DFT results

With r²SCAN, we obtain for Hf5MoN6 (C2/m) a ρ of 13.04 g cm⁻³, an energy relative to competing phases of 105 meV/atom, a cohesive energy (E_coh) of 7.16 eV atom⁻¹ and a total DOS at the Fermi energy of 0.37 per eV per atom.
Calculations on Ag4BiZn7In4Te16 (I-4) with HSEsol yield a ρ of 5.96 g cm⁻³ and an energy relative to competing phases of 73 meV/atom.